Computed values

Task: estimate the r2SCAN result for interstitial O near the interface of amorphous Hf0.5Zr0.5O2 on amorphous SiO2 (4.0 Å into the amorphous Hf0.5Zr0.5O2 from interface 1, bonded to 3 Hf + 1 O at charge +2, bonded to 1 Hf + 1 Si at charge -2) (remark: one site in one model; a metastable level in HSE06; the glass itself may hold the carrier; includes a wider rearrangement of the stack; not converged with the cell's size; its depth differs with its charge; the same calculation in HSE06 missed its lab check).
Answer: thermodynamic transition level ε(-1/-2) relative to the valence band maximum of amorphous Hf0.5Zr0.5O2 0.33 eV